First-principles data

Crystal; Case; Method; Remark; Segregation energy from a substitutional site in bulk Mo (negative if bound) [eV]
Cl at the bcc Mo Σ5 (310)[001] symmetric tilt GB; substituted for Mo where the boundary is most open, one solute atom per 0.78 nm² of grain boundary; DFT (r2SCAN); this method missed its lab check; -1.61